First-principles data

r2SCAN+rVV10 with HSE06 band edges run on Sr3In2P4 (Pnnm), substitutional lithium impurity at the strontium site, Wyckoff position 4g (0.29, 0.2, 0) finished: (0/-) CTL above the VBM = 0.02 eV, (0/-) CTL below the CBM = 1.31 eV
hybrid DFT (HSE06) run on TlCd(NO2)3 (R3), interstitial H finished: (+/0) CTL above the VBM = 2.04 eV, (+/0) CTL below the CBM = 1.82 eV, (0/-) CTL above the VBM = 2.53 eV, (0/-) CTL below the CBM = 1.32 eV
r2SCAN+rVV10 with HSE06 band edges run on rock-salt RbH (Fm-3m), Ca on Rb's site finished: (+/0) CTL above the VBM = 3.77 eV, (+/0) CTL below the CBM = 0.13 eV
r2SCAN with HSE06 band edges run on sulvanite (Cu3VS4), substitutional iron impurity at the copper site finished: (+/0) CTL above the VBM = 0.27 eV, (+/0) CTL below the CBM = 1.77 eV, (0/-) CTL above the VBM = 1.87 eV, (0/-) CTL below the CBM = 0.16 eV
r2SCAN with HSE06 band edges run on gallium monophosphide, substitutional nickel impurity at the gallium site (remark: further charges may be stable) finished: (0/-) CTL above the VBM = 0.67 eV, (0/-) CTL below the CBM = 1.60 eV, (-/2-) CTL above the VBM = 1.62 eV, (-/2-) CTL below the CBM = 0.64 eV, (2-/3-) CTL above the VBM = 2.25 eV, (2-/3-) CTL below the CBM = 0.02 eV [experiment: GaP (F-43m): defect level above the valence band = 0.51 eV (for Ni, first acceptor, substitutional, DLTS), defect level below the conduction band = 0.82 eV (for Ni, acceptor, one of two levels), defect level above the valence band = 1.55 eV (for Ni, double acceptor (-/=)), defect level below the conduction band = 0.82 eV (for Ni, second acceptor, substitutional, DLTS and transient capacitance)]
r2SCAN with HSE06 band edges run on AgPtO2 (P2/m), interstitial hydrogen (remark: further charges may be stable) finished: (+/-) CTL above the VBM = 1.55 eV, (+/-) CTL below the CBM = 0.10 eV
r2SCAN with HSE06 band edges run on β-sodium metagallate, substitutional silicon impurity at the gallium site finished: (+/0) CTL above the VBM = 4.53 eV, (+/0) CTL below the CBM = 0.13 eV
r2SCAN with HSE06 band edges run on mullite-type Bi2Al4O9, substitutional chlorine impurity at the oxygen site, 2d site at (0, 0.5, 0.5) (remark: further charges may be stable) finished: (+/0) CTL above the VBM = 3.69 eV, (+/0) CTL below the CBM = 0.41 eV
r2SCAN+rVV10 with HSE06 band edges run on MgHg3S4 (P-43m), Ce on Hg's site (remark: further charges may be stable) finished: (2+/+) CTL above the VBM = 0.27 eV, (2+/+) CTL below the CBM = 1.10 eV
PBE0 run on bixbyite indium sesquioxide, molybdenum-carbon pair (Mo_In–C_O) (remark: a level of C_O–Mo_In may be missing) finished: (3+/+) CTL above the VBM = 2.29 eV
r2SCAN with HSE06 band edges run on cubic double perovskite Ba2ScTaO6, substitutional titanium impurity at the tantalum site finished: (0/-) CTL above the VBM = 0.77 eV, (0/-) CTL below the CBM = 3.89 eV, (-/2-) CTL above the VBM = 4.55 eV, (-/2-) CTL below the CBM = 0.11 eV
hybrid DFT (HSE06) run on theta-aluminium oxide, hydrogen-gallium pair (H_i–Ga_Al) finished: (+/-) CTL above the VBM = 4.33 eV, (+/-) CTL below the CBM = 2.24 eV